DFT results

SiF3CH3 on δ-Ni2Si(100), Ni-terminated, in the b < a < c axis setting / optB88-vdW//rev-vdW-DF2 (remark: the same calculation in rev-vdW-DF2 missed its lab check) / ΔE_ads (negative for stable adsorption): -0.51 eV / ΔE_form (ref. CH4(g), SiH4(g), HF(g), H2(g)): -4.53 eV
amorphous Si36O75H6 cell representing SiO2 with one OH per six silicon atoms, one H2O molecule, at one cell's lowest site, centred 2.45 Å from the nearest atom of the undisturbed glass, closest contact O to H 1.73 Å / r2SCAN on r2SCAN+rVV10 geometries (remark: not checked against measurements; the glass is a bond-switching model) / E(host + dissolved gas) − E(host) − E(free gas): -0.57 eV
gaseous Fe(NO)⁺, triplet, cation of: nitrosyliron / ωB97X-D3(BJ) / net Hirshfeld charge on the Fe atom: 0.89 e / Hirshfeld charge on the nitrosyl ligand: 0.12 e / Hirshfeld N_α − N_β for the Fe atom: 3.03 / Hirshfeld spin population on the nitrosyl ligand: -1.03
Y_N in free-standing monolayer h-BN / HSE06 (remark: the same atoms are lower as another defect; not checked against measurements) / formation energy when neutral (from hcp Y and N2 gas): 9.83 eV
reaction of the OH⁻ anion with GeH3–SiH3 (model compound for SiGe) that cleaves the Ge–Si linkage in water, 3 further explicit waters, etchant at 1 mol/L, direct path with no adduct / ωB97M-V/SMD//B3LYP-D4 (remark: this method missed its lab check) / Gibbs free energy of the reactant complex relative to the separated reactants at 25 °C: 30.9 kJ mol⁻¹ / Gibbs free energy of the first transition state (Ge-O bond formation and Ge-Si bond cleavage) relative to the separated reactants at 25 °C: 112.9 kJ mol⁻¹ / ΔG(separated reactants → intermediate) at 25 °C, with the bond cleaved and a new substituent on the central atom: 98.6 kJ mol⁻¹ / Gibbs energy ΔG of transition state 2 (transfer of hydrogen) relative to the infinitely separated reactants at 25 °C: 109.7 kJ mol⁻¹ / ΔG of the product complex vs. separated reactants (25 °C): 17.0 kJ mol⁻¹
amorphous HfO2 with 6.7 OH per 100 Å² of surface, reaction O-H* + Hf(NMe2)4 → O-Hf(NMe2)3* + HNMe2 (Hf(NMe2)4 = tetrakis(dimethylamido)hafnium) at a full inhibitor layer of methanesulfonic acid (bound by MeSO3H + OH* → CH3SO3* + H2O; 4.2 per nm²), 1.19 nm² cell, gas at 10 Pa / transition-state theory on rev-vdW-DF2//r2SCAN+rVV10 (remark: not checked against measurements; a surface atom is drawn up, over an unknown barrier; from a constrained structure, not a true saddle; one patch of a glass that a learned potential made; other bonds change too; the top may be a constrained point on the way into the layer; with estimated vibrations) / log10 of the back-reaction rate constant in s⁻¹ at 250 °C: -1.8
bare Cu(111) surface, reaction Mo(NtBu)2(NMe2)2 → Mo(NtBu)(NMe2)2* + NtBu* (Mo(NtBu)2(NMe2)2 = bis(tert-butylimido)bis(dimethylamido)molybdenum), 1.48 nm² cell / r2SCAN+rVV10 / Mo–N separation at the saddle point for the bond that breaks: 2.79 Å / lower bound for the imaginary normal-mode frequency of the first-order saddle point: 128 1/cm
a-Si3N4 slab terminated by NH2 (4.3 nm⁻²) and NH (4.3 nm⁻²), reaction N-H* + Hf(OtBu)4 → N-Hf(OtBu)3* + tBuOH (Hf(OtBu)4 = tetrakis(tert-butoxo)hafnium) at a full inhibitor layer of acetylacetone (enol) (bound by Hacac + NH2* → C5H7O2* + NH3; 3.4 per nm²), less one molecule per cell,, 1.16 nm² cell / HSE06-D3(BJ)//r2SCAN+rVV10 (remark: not checked against measurements; a higher saddle may lie on the way; crowded by its periodic images; its edge-sharing tetrahedra may be unusually reactive; one patch of a glass that a learned potential made; the slab has a lower form) / reaction barrier from the adsorbed state: 4.24 eV
La3 Sn7 (space group Cmmm), r2SCAN structure, axes a < c < b / HSE06 + Boltzmann transport with a constant mean free path (remark: the same calculation in r2SCAN missed its lab check) / 295 K ordinary Hall coeff. (low field, B along a, − for electrons, + for holes): 3.91 ×10⁻¹⁰ m³/C / low-field ordinary Hall constant at 295 K for a field applied along the b direction (positive if hole-like): -6.84 ×10⁻¹⁰ m³/C / low-field ordinary Hall coeff. (295 K, B ∥ c, n-type negative): 10.5 ×10⁻¹⁰ m³/C / ordinary Hall coefficient R_0 in the weak-field limit at 295 K, averaged over directions (negative for electron-like carriers): 2.54 ×10⁻¹⁰ m³/C
amorphous In3GaZn2O8 with an amorphous Al2O3 overlayer, Zn atom (bonded to 4 O at 1.90 to 2.29 Å; 2.2 Å from the defect's centre; 3.3 Å into the amorphous In3GaZn2O8 from the interface) at an O vacancy (charge +2; 2.8 Å into the amorphous In3GaZn2O8 from the interface) in a stack / HSE06 ΔSCF (remark: atoms' shifts narrowly missed their lab check; one small model of the interface; includes a wider rearrangement of the stack; atoms move off their sites) / Zn 2p CLS vs. mean BE inside defect-free a-In3GaZn2O8: 1.09 eV
gaseous 3-hexyne, C atom (bonded to 2 C; one of 2 alike), isolated molecule / r2SCAN+rVV10 / shortest C–C bond length: 1.21 Å / C-C bond length (max): 1.45 Å
bare Mo(110), surface Mo atom (bonded to H and 10 Mo, and to C and Al of the adsorbate; 0.1 Å above the adsorbate-free surface's top heavy atom; one of 3 alike) beside intact adsorbed AlEt3, coverage 0.89 per nm² / RPBE ΔSCF on r2SCAN+rVV10 geometries (remark: its lab check passed, but had no case like this; at best metastable, as a reacted form is lower) / Mo 3d5/2 binding energy (referenced to the Fermi level, calibrated to one measured line): 227.77 eV / binding energy offset of the molybdenum 3d5/2 photoemission peak from the substrate's own peak: -0.13 eV
gaseous InS, name: indium monosulfide / PBE0-D3(BJ)//ωB97X-D3(BJ) (remark: not checked against measurements) / IE_v: 8.71 eV / IE_ad: 8.35 eV / vertical first electron affinity: 2.56 eV / EA_ad: 2.57 eV / VDE of the anion: 2.58 eV
polar o-HfO2 with 3.12% of the cations replaced by Sr and 1.56% of the O sites left vacant as compensation, (001) film at +3% biaxial strain, one quasi-random Hf31SrO63 cell, single domain, axis 1 the long one and 3 along the polarization as counted from fluorite / LDA (remark: not checked against measurements) / effective piezoelectric coefficient d33,f of a clamped film along the film normal: -7.56 pm/V
gaseous GaEt3(NH2Me) / PBE0-D3(BJ) / dipole moment: 4.05 D / HOMO energy, E_HOMO: -6.19 eV / calculated ε_LUMO − ε_HOMO: 5.63 eV / E_ZPE: 686.1 kJ mol⁻¹ / standard molar entropy at 298 K: 518 J/(mol K) / strongest IR band position (harmonic): 3012 1/cm
ruthenium (space group P63/mmc), Ti substitutional / PBEsol + defect scattering theory / direction-averaged residual resistivity per atomic percent in the dilute limit: 3.71 μΩ cm per at.%